Calculated properties

monoclinic CH₃F in P2₁/c, #14 / r²SCAN+D3(BJ) / volume per atom 8.5 A^3/atom
rhombohedral Pt₅CoFe in R3m, #160 / EAM (force field) / compression modulus 249 GPa
trigonal Y₂CN₂O₂ in P-3m1, #164 / DFT (LDA) / volume per atom 13.4 A^3/atom
hexagonal NiRu₉ in P-6m2, #187, (0001) plane strained biaxially by -1.2% / DFT-r2SCAN / computed VBM–CBM gap 0.00 eV
trigonal RhBaO₆I in P312, #149 / DFT-r2SCAN (remark: doubtful: two programs disagree under PBEsol) / m_h* (harmonic average over directions) 4.225 mₑ
Cu2CdSiS2Se2 in Fmm2 / DFT-r2SCAN / computed VBM–CBM gap 1.10 eV
InAlSb2 in R3m, -1% biaxial strain in the (0001) plane / DFT-r2SCAN / volume per atom 31.8 A^3/atom
monoclinic In₄S₂Se₃Te in Pm, #6 / HSE06+D3(BJ) / computed VBM–CBM gap 0.57 eV
tetragonal Ag₂MgSiTe₄ in I-42m, #121 / PET-OMAD-S (machine-learned potential) / volume per atom 30.6 A^3/atom
monoclinic Y₂C₃N₆ in C2/m, #12, [010] axis strained uniaxially by -1% / DFT-PBEsol (remark: doubtful) / m_h* (harmonic average over directions) 1.444 mₑ
hexagonal GaB₂As₃ in P6₃mc, #186, (0001) plane strained biaxially by -1% / DFT-PBEsol / mean density of states in a window of roughly ±0.4 eV centred on E_F 0.124 states/eV per atom / E(ε) − E(0) 2.580 meV atom⁻¹ / mean in-plane stress σ_∥ (positive = tensile) -2.517 GPa
tetragonal Al₃Rh₂Ru in P4/mmm, #123 / MACE-MPA-0 (machine-learned potential) / lowest zone-center optical phonon frequency (negative if imaginary) 112.9 cm-1